Calculated properties

Task: estimate the PBEsol (partly with r2SCAN force constants) + T-matrix and Boltzmann transport result for the Ga vacancy in indium gallium zinc oxide (R3m, #160) (ordered cell, defect charge -3, defect density 1e20 cm⁻³, relaxation time approximation at 300 K, scattering by free carriers not included) (remark: the same calculation in r2SCAN missed its lab check on dopants that give free carriers; the defect's scattering is probably a little low; the real, disordered material conducts heat much less well; a lower structure may have been missed; this charge state may not be the stable one).
Answer: phonon frequency (below which 50% of the heat is carried) 1.3 THz and phonon mean free path (below which 50% of the heat is carried) 230 nm

Task: estimate the transition-state theory on optB88-vdW//r2SCAN+rVV10 result for the reaction [C2H3O2]* + Mo(CO)6 → [C2H3O2]Mo(CO)5* + CO at a full inhibitor layer of acetic acid (bound by AcOH + OH* → C2H3O2* + H2O; 3.4 per nm²) on a-SiO2 with an OH site density of 4.1 sites/nm² (surface cell area 1.45 nm², p = 10 Pa) (remark: not checked against measurements; from a constrained structure, not a true saddle; one patch of a glass that a learned potential made; the slab has a lower form; with estimated vibrations).
Answer: log10 of the net rate per site in s⁻¹, ignoring competing reactions (150 °C) -7.5, log10 of the net rate per site in s⁻¹, ignoring competing reactions (250 °C) -6.1 and log10 of the net rate per site in s⁻¹, ignoring competing reactions (350 °C) -5.1